Simulation summary

1. orthorhombic Ti2TaGe6 (C222, orthorhombic): r2SCAN+SOC DOS within ~0.2 eV of E_F 0.316 states/eV per atom